| formula | system | functional | remark | relative change in interlayer spacing from the bulk value for cation layers 7 and 8 (layer 1 at the face with the higher vacuum level) [%] | relative change in interlayer spacing from the bulk value for cation layers 8 and 9 (layer 1 at the face with the higher vacuum level) [%] | relative change in interlayer spacing from the bulk value for cation layers 9 and 10 (layer 1 at the face with the higher vacuum level) [%] | relative change in interlayer spacing from the bulk value for cation layers 10 and 11 (layer 1 at the face with the higher vacuum level) [%] | relative change in interlayer spacing from the bulk value for cation layers 11 and 12 (layer 1 at the face with the higher vacuum level) [%] |
|---|---|---|---|---|---|---|---|---|
| isolated slab with 12 metal-atom layers built from bulk P42/nmc Hf0.5Zr0.5O2 in the (100) orientation | Miller indices referred to a 3.6 × 3.6 × 5.2 Å cell, alternating Hf and Zr planes, clean surface | r2SCAN+rVV10 | this method missed its lab check; it may have no barrier to the lower form; only metastable | -9.6 | 16.4 | -19.4 | 33.9 | -33.3 |